Simulation summary

[RPBE] Zr at the Σ9 (114)[1-10] symmetric tilt grain boundary in bcc Mo, one solute atom per 0.84 nm² (remark: only its sign in r2SCAN was checked against measurements): Rice-Wang embrittlement energy per solute atom, signed negative for embrittlers and positive for cohesion enhancers, solute at its lowest-energy site on either fracture surface = 0.34 eV
[RPBE] Bi solute atom in the Σ9 (221)/[1-10] symmetric tilt GB of face-centred cubic Cu, solute coverage of one atom per 0.77 nm² (remark: only its sign in r2SCAN was checked against measurements): Rice-Wang embrittlement energy per solute atom, signed negative for embrittlers and positive for cohesion enhancers, solute at its lowest-energy site on either fracture surface = -1.96 eV